First-principles data

formula & space group & system & functional & remark & result & experiment \\
\hline
AlN & F-43m & (110) surface, 10.8 Å film & RPBE & - & E_vac − E_CBM 2.93 eV & AlN (P63mc): electron affinity 1.9 eV \\
BaCa2PbO & P4/mmm & neutral Ba vacancy, 30-atom cell, from the pure elements & revPBE+D3(BJ) & - & E_f 2.22 eV & - \\
TiTaRu2 & P4/mmm & (110) surface, 8.7 Å film & PBEsol & - & surface energy per unit area 2.53 J m-2 & - \\
Be₂TeSe & P4̄m2 & - & PBE+D3(BJ)+SOC & - & cell volume per atom 19.0 Å^3/atom & - \\
Al₄TeSeSO & - & 2D sheet & HSE06 & doubtful & E_vac − E_CBM 4.00 eV & - \\
delafossite copper aluminum oxide & R3̄m & neutral Cu-on-Al antisite defect, +0.8% biaxial (0001) strain, 28-atom supercell, elemental reference states & MACE-MPA-0 (machine-learned potential) & - & E_f 6.40 eV & - \\
NbRh & P4/mmm & (110) face, film thickness 10.0 Å & PBEsol & - & near-Fermi-level density of states (DOS, window half-width ≈ 0.2 eV) 0.988 states/eV per atom & - \\
Si₂CGe & Pm & neutral C vacancy (next to 3 Ge and 1 Si), 32-atom simulation cell, with respect to the elemental phases & PBEsol & - & E_f -0.14 eV & - \\